First-principles data

Ti3PdSi4 [Pm], Bi substituting for Si (site 4 of 4), 25% Bi by TPSS → density of states within about 0.4 eV of the Fermi level 0.581 states/eV per atom
PtSSe [C2/m, no. 12], neutral selenium monovacancy, 36-atom simulation cell by rev-vdW-DF2 → density of states within about 0.4 eV of the Fermi level 0.238 states/eV per atom
HfTe2 [P-3m1, no. 164], bismuth substitutional on tellurium, on 1 of 18 sublattice sites by optB88-vdW → density of states within about 0.4 eV of the Fermi level 0.319 states/eV per atom
TiTaSi2 [P-6m2, no. 187], neutral tantalum monovacancy, 36-atom simulation cell by DFT-PBEsol → density of states within about 0.4 eV of the Fermi level 0.540 states/eV per atom
CaHgBi [F-43m, no. 216], neutral bismuth monovacancy, 24-atom simulation cell by DFT-PBEsol → density of states within about 0.4 eV of the Fermi level 0.404 states/eV per atom
FeSe [P4/nmm, no. 129], antimony substitutional on selenium, Sb doping level: 25% by rev-vdW-DF2 (remark: doubtful: the cells may be in different spin or electronic states, so their differences needn't come from the stated change) → density of states within about 0.4 eV of the Fermi level 0.975 states/eV per atom, spin polarisation near the Fermi level -31.68 %, net spin moment of the cell 2.651 μB, largest spin moment on one atom 0.741 μB
C14 Laves phase LuOs2, tantalum substitutional on lutetium, Ta doping level: 25% by DFT-PBEsol → density of states within about 0.4 eV of the Fermi level 0.906 states/eV per atom
Si4GeC3 [P-43m], Al substituting for Si, 6.25% Al by DFT-PBE → density of states within about 0.4 eV of the Fermi level 0.187 states/eV per atom